When an O atom (neighbours Ga at 1.77 Å (which has 4 O), Zn at 1.86 Å (4 O), Ga at 1.88 Å (4 O)) in non-crystalline Ga-Zn oxide of metal composition Ga:Zn = 5:1 (quenched sample no. 2, free of defects, convolved with a 1 eV broadening function, energies calibrated on the observed peak of ZnO) is calculated with r²SCAN with half a core hole (remark: such values missed their lab check; a learned potential made the glass), the leading-edge position of the O K-edge XAS at σ_abs = 0.25 Mb is 533.17 eV, the centroid energy of the O K-edge absorption spectrum between 528 and 548 eV is 539.51 eV, the energy position of peak 1 of 2 in the O K-edge X-ray absorption near-edge structure is 536.5 eV and the energy of the 2nd of 2 maxima in the oxygen K-edge X-ray absorption spectrum is 544.0 eV.
We ran r²SCAN with a full core hole on an O atom (neighbours In at 2.18 Å (which has 5 O), In at 2.26 Å (5 O), In at 2.31 Å (6 O), In at 2.35 Å (5 O); 2.15 Å from the defect) at an O vacancy (charge +2; the missing O was bonded to 2 In and 1 Zn; nearest metals Zn at 1.9 Å, In at 1.9 Å, In at 2.3 Å, In at 3.1 Å and In at 3.2 Å) in amorphous In-Ga-Zn oxide (In:Ga:Zn = 4:1:1) (1 eV broadening, energy scale calibrated to ZnO's measured peak) (remark: such values missed their lab check; a learned potential made the glass) and found that its leading-edge position of the O K-edge XAS at σ_abs = 0.25 Mb is 530.91 eV, its centroid energy of the O K-edge absorption spectrum between 528 and 548 eV is 537.92 eV, its energy position of peak 1 of 2 in the O K-edge X-ray absorption near-edge structure is 532.3 eV and its energy of the 2nd of 2 maxima in the oxygen K-edge X-ray absorption spectrum is 539.5 eV.